DFT results

the surface reaction CH3CH2OH* → CH3CH2O* + H* on the (110) face of molybdenum with 1.1 preadsorbed C6H5CH3 per nm² (1.75 nm² surface supercell) was studied in rev-vdW-DF2 (remark: this method missed its lab check on clean surfaces' barriers; any barrier to entering the layer is left out), where its saddle-point energy with respect to the gaseous reactant equals -0.63 eV.
the reaction Ru(CH3)Cp(CO)2* → Ru(CH3)Cp(CO)* + CO* on Ru(0001) precovered with 6.3 CH3 per nm² (1.59 nm² surface supercell) was studied in rev-vdW-DF2 (remark: this method missed its lab check on clean surfaces' barriers; the layer rearranges into a higher form than its reference, and a lower one may exist; the search may have missed a lower arrangement of the layer; any barrier to entering the layer is left out), where its saddle-point energy with respect to the gaseous reactant equals -0.91 eV.
Within r2SCAN+rVV10//rev-vdW-DF2, the reaction Ir(MeCp)(cod)* → Ir(cyclo[CCH2CH2CHCHCH2CH2CH])(MeCp)* + H* on Ir(111) precovered with 3.7 NH per nm² (1.61 nm² cell, cod: 1,5-cyclooctadiene) (remark: the same calculation in rev-vdW-DF2 missed its lab check on clean surfaces' barriers; the layer has a lower arrangement that the search missed; the search may have missed a lower arrangement of the layer; any barrier to entering the layer is left out) is found to have a saddle-point energy with respect to the gaseous reactant of -0.38 eV.
the reaction HCOOH* → COOH* + H* on Rh(111) precovered with 1.3 hfac per nm² (1.57 nm² cell, hfac: hexafluoroacetylacetonate) was studied in optB88-vdW//rev-vdW-DF2 (remark: the same calculation in rev-vdW-DF2 missed its lab check on clean surfaces' barriers; any barrier to entering the layer is left out), where its saddle-point energy with respect to the gaseous reactant equals -0.43 eV.
Within RPBE//rev-vdW-DF2, the reaction AlCl3* → AlCl2* + Cl* on Al-terminated θ-CuAl2(001) precovered with 2.2 dmap per nm² (1.83 nm² cell, dmap: 1-dimethylamino-2-propoxide) (remark: the layer rearranges into a higher form than its reference, and a lower one may exist) is found to have a saddle-point energy with respect to the gaseous reactant of 0.38 eV.
Within RPBE//rev-vdW-DF2, the reaction TiCl4* → TiCl3* + Cl* on Al-terminated γ-TiAl(110) precovered with 17.5 Al per nm² (1.37 nm² surface supercell) (remark: DFT didn't follow the whole path) is found to have a saddle-point energy with respect to the gaseous reactant of 0.35 eV and an E_TS(covered) − E_TS(clean), both relative to the gas phase of 1.16 eV.
Within optB88-vdW//rev-vdW-DF2, the reaction HCl* → Cl* + H* on Ru/Si-terminated CsCl-type RuSi(110) precovered with 3.1 Cl per nm² (0.97 nm² surface supercell) (remark: the same calculation in rev-vdW-DF2 missed its lab check on clean surfaces' barriers; any barrier to entering the layer is left out) is found to have a saddle-point energy with respect to the gaseous reactant of -0.17 eV.
the reaction Ti(N(CH3)2)3(Cp)* → Ti(CH3NCH2)(N(CH3)2)2(Cp)* + H* on Si-terminated C54-TiSi2(111) precovered with 8.8 Cl per nm² (1.82 nm² surface supercell) was studied in r2SCAN+rVV10//rev-vdW-DF2 (remark: the same calculation in rev-vdW-DF2 missed its lab check on clean surfaces' barriers; the surface itself rearranges; counts from the reactant's rearranged layer; may include a further rebuilding of the surface; any barrier to entering the layer is left out; only an estimate, as no saddle converged), where its saddle-point energy with respect to the gaseous reactant equals -0.52 eV.
the formation of SiHI2* and H* from SiH2I2* on the Ni/Si-terminated NiSi(111) slab with Cl preadsorbed at an areal density of 6.9 nm⁻² (1.16 nm² surface supercell) was studied in r2SCAN+rVV10//rev-vdW-DF2 (remark: the same calculation in rev-vdW-DF2 missed its lab check on clean surfaces' barriers), where its saddle-point energy with respect to the gaseous reactant equals 0.34 eV.
Within RPBE//rev-vdW-DF2, the Ti(CH3)Cl3* → Ti(CH3)Cl2* + Cl* step on Al-terminated Al3Ti(110) at a CH3CH(CH2)CH3 precoverage of 3.6 nm⁻² (1.4 nm² surface supercell) (remark: the barrier may be too high, as the path starts above the reactants' lowest state; DFT didn't follow the whole path) is found to have a saddle-point energy with respect to the gaseous reactant of 2.52 eV.
Within RPBE//rev-vdW-DF2, SiH3CH3* → CH3* + SiH3* on silicon-terminated tetragonal MoSi2(112) with 5.6 preadsorbed I/nm² (1.24 nm² surface supercell) (remark: the barrier may be far too high, as the path may not begin at the reactant's lowest pose; the surface itself rearranges; the layer rearranges into a higher form than its reference, and a lower one may exist; the search may have missed a lower arrangement of the layer) is found to have a saddle-point energy with respect to the gaseous reactant of 3.47 eV.
Within optB88-vdW//rev-vdW-DF2, the reaction Ru(acac)2(CO)2* → Ru(CH3C(O)CC(CH3)O)(acac)(CO)2* + H* on Al-terminated RuAl(100) precovered with 14.9 Al per nm² (1.61 nm² cell, acac: acetylacetonate) (remark: the same calculation in rev-vdW-DF2 missed its lab check on clean surfaces' barriers; the layer is metastable) is found to have a saddle-point energy with respect to the gaseous reactant of -0.12 eV.
the reaction Pt(MeCp)(CH3)3* → Pt(cyclo[C(CH2)CHCHCHCH])(CH3)3* + H* on Pt(111) was studied in RPBE//rev-vdW-DF2, where its saddle-point energy with respect to the gaseous reactant equals 1.22 eV.
the decomposition of surface-bound AlCl3 to surface-bound AlCl2 and chlorine adatom on Co(0001) was studied in optB88-vdW//rev-vdW-DF2 (remark: the same calculation in rev-vdW-DF2 missed its lab check; it probably has a faster way to split; an earlier saddle may be higher; a reactant or product has no intact minimum), where its saddle-point energy with respect to the gaseous reactant equals -1.79 eV.
Within rev-vdW-DF2, Al(CH3)2Cl(ads) → Al(CH3)2(ads) + Cl(ads) over Cl-precovered (5.9 per nm²) Al/Rh-terminated RhAl(110) (1.01 nm² surface supercell) (remark: this method missed its lab check on clean surfaces' barriers; only an estimate, as no saddle converged) is found to have a saddle-point energy with respect to the gaseous reactant of -0.27 eV and an E_TS(covered) − E_TS(clean), both relative to the gas phase of 1.26 eV.
the reaction Al(CH3)2Cl* → Al(CH3)Cl* + CH3* on Al/Sc-terminated Al3Sc(111) precovered with 2.5 (MeCp) per nm² (2.03 nm² surface supercell) was studied in rev-vdW-DF2 (remark: this method missed its lab check on clean surfaces' barriers; the surface itself rearranges; the layer rearranges into a higher form than its reference, and a lower one may exist; may include a further rebuilding of the surface; any barrier to entering the layer is left out), where its saddle-point energy with respect to the gaseous reactant equals -0.33 eV.
the elementary step SiH3N(CH3)2* → SiH2N(CH3)2* + H* on the Pt-precovered (17.7 per nm²) Si-terminated PtSi(011) surface, axes b < a < c (1.58 nm² surface supercell) was studied in rev-vdW-DF2 (remark: this method missed its lab check on clean surfaces' barriers; the saddle has no imaginary mode on a rigid slab), where its saddle-point energy with respect to the gaseous reactant equals -1.27 eV.
Within rev-vdW-DF2, the elementary reaction WO2Cl2* → WO2Cl* + Cl* on Si-terminated WSi2(112) (tetragonal phase) at a preadsorbed Si coverage of 14.5 nm⁻² (1.24 nm² surface supercell) (remark: this method missed its lab check on clean surfaces' barriers; the search may have missed a lower arrangement of the layer) is found to have a saddle-point energy with respect to the gaseous reactant of -1.89 eV and an E_TS(covered) − E_TS(clean), both relative to the gas phase of 0.30 eV.
Within optB88-vdW//rev-vdW-DF2, loss of the ethylcyclopentadienyl ligand from adsorbed Al(CH3CH(CH2)CH3)2(EtCp), giving Al(CH3CH(CH2)CH3)2* and EtCp*, on Al-terminated Ni2Al3(10-11) (remark: the same calculation in rev-vdW-DF2 missed its lab check) is found to have a saddle-point energy with respect to the gaseous reactant of -2.14 eV.
SiH2Cl2* dissociating to SiH2Cl* + Cl* on Co/Si-terminated CoSi(100) at 3.2 Me-amd/nm² (1.56 nm² cell, Me-amd: N,N'-dimethylacetamidinate) was studied in optB88-vdW//rev-vdW-DF2 (remark: the same calculation in rev-vdW-DF2 missed its lab check on clean surfaces' barriers; the layer has a lower arrangement that the search missed; any barrier to entering the layer is left out), where its saddle-point energy with respect to the gaseous reactant equals -0.13 eV.
I elimination from adsorbed SiI3N(CH3)2 to adsorbed SiI2N(CH3)2 on Si-terminated ZrSi2(021) (lattice axes c < a < b) was studied in RPBE//rev-vdW-DF2, where its saddle-point energy with respect to the gaseous reactant equals 0.55 eV.
Within RPBE//rev-vdW-DF2, Ni(CH2CHCH2)2* ⟶ Ni(CH2CHCH2)* + CH2CHCH2* on Al/Ni-terminated NiAl(110) with a CH3CH(CH2)CH3 areal density of 2.1 per nm² (0.94 nm² surface supercell) (remark: the top lies below the separated reactants or products) is found to have a saddle-point energy with respect to the gaseous reactant of 1.40 eV and an E_TS(covered) − E_TS(clean), both relative to the gas phase of 0.92 eV.